Computed values

Q: What does harmonic transition-state theory on RPBE//rev-vdW-DF2 give for the reaction Mo((CH3)3CN)2(N(CH3)2)2* → Mo((CH3)3CN)2(N(CH3)2)* + N(CH3)2* on Si-terminated tetragonal MoSi2(112) precovered with 3.6 I per nm² (periodic surface cell of 1.65 square nanometres) (remark: any barrier to entering the layer is left out; no saddle was found on the path; may be too fast, as any rise to the separated fragments isn't counted)?
A: The log10 of the reactive sticking probability at 300 °C, assuming no blocking by the layer is -32.8.

Task: estimate the harmonic transition-state theory on rev-vdW-DF2 result for the bond-breaking step CH₃CH(CH₃)OH* → CH₃CH(CH₂)OH* + hydrogen adatom on ruthenium (0001) with a preadsorbed PF₃ density of 2.9 nm⁻² (periodic surface cell of 1.02 square nanometres) (remark: this method missed its lab check on clean surfaces' barriers; any barrier to entering the layer is left out; may be too fast, as any rise to the separated fragments isn't counted).
Answer: log10 of the reactive sticking probability at 300 °C, assuming no blocking by the layer -0.1

Q: What does harmonic transition-state theory on optB88-vdW//rev-vdW-DF2 give for the bond-breaking step CH₃CH₂I* → CH₂CH₂I* + hydrogen adatom on rhodium (111) with a preadsorbed CH₂CHCH₂ density of 3.0 nm⁻² (periodic surface cell of 1.01 square nanometres) (remark: the same calculation in rev-vdW-DF2 missed its lab check on clean surfaces' barriers; any barrier to entering the layer is left out)?
A: The log10 of the reactive sticking probability at 300 °C, assuming no blocking by the layer is -4.9.

Task: estimate the harmonic transition-state theory on optB88-vdW//rev-vdW-DF2 result for the elementary step CH₃CH₂I* → CH₂CH₂I* + H* on EtCp-covered Ir(111) (1.9 EtCp nm⁻²) (periodic surface cell of 1.61 square nanometres) (remark: the same calculation in rev-vdW-DF2 missed its lab check on clean surfaces' barriers; any barrier to entering the layer is left out; further bonds break past the saddle).
Answer: log10 of the reactive sticking probability at 300 °C, assuming no blocking by the layer 0.0

Q: What does harmonic transition-state theory on rev-vdW-DF2 give for the reaction Al(CH3)3* → Al(CH3)2* + CH3* on Mo(110) precovered with 5.3 Cl per nm² (1.12 nm² cell) (remark: this method missed its lab check on clean surfaces' barriers; the layer rearranges into a higher form than its reference, and a lower one may exist; may be too fast, as any rise to the separated fragments isn't counted)?
A: The log10 of the reactive sticking probability at 300 °C, assuming no blocking by the layer is 0.0.